GaScLa<sub>2</sub>O<sub>6</sub> (space group P4/mmm, No. 123); MACE-MPA-0 (machine-learned potential); atomic volume: 13 Å3/atom
GaAlAsBi (space group I2<sub>1</sub>2<sub>1</sub>2<sub>1</sub>, No. 24), fixed GaAlAsSb cell; PBEsol; isotropic shear modulus μ (Hill approximation): 31.16 GPa; polycrystalline Young's modulus (Hill): 80.89 GPa; isotropic Poisson ratio (VRH): 0.298; speed of sound (longitudinal, polycrystalline): 4.199 km/s; speed of sound (shear waves, polycrystal): 2.252 km/s
AuNaC<sub>2</sub>N<sub>2</sub> (space group R-3, No. 148), pressurized to 5 GPa; optB88-vdW; calculated band-gap energy: 0.7 eV
GeSe<sub>2</sub> (space group P6<sub>3</sub>/mmc, No. 194); PET-OMAD-S (machine-learned potential) (remark: doubtful: it includes the strain energy of another functional's geometry); relative total energy (Fdd2 phase taken as zero): 246.4 meV/atom